{"compound": "BeCN2", "space_group": "I-4m2", "method": "r2SCAN meta-GGA", "formation energy [eV per atom]": -0.54}
{"compound": "PRh4Si", "space_group": "P4/mmm", "method": "r2SCAN meta-GGA", "formation energy [eV per atom]": -0.81}
{"compound": "Zr2B2S", "space_group": "P63/mmc", "method": "GGA-PBE", "formation energy [eV per atom]": -1.25}
{"compound": "Ga2H3InP4", "space_group": "Cmc2_1", "method": "HSE06 hybrid DFT", "formation energy [eV per atom]": -0.22}
{"compound": "HfRaS3", "space_group": "I4/mcm", "method": "r2SCAN+rVV10", "formation energy [eV per atom]": -2.14}
{"compound": "Al2Zn", "space_group": "P-3m1", "method": "r2SCAN meta-GGA", "formation energy [eV per atom]": 0.02}
{"compound": "thorianite (thorium dioxide)", "method": "r2SCAN+rVV10", "formation energy [eV per atom]": -4.25, "observed": "formation enthalpy -293.2 kcal/mol (face-centered cubic, 298 K)"}
{"compound": "CsGeIBr2", "space_group": "Cmcm", "method": "r2SCAN+rVV10", "formation energy [eV per atom]": -1.13}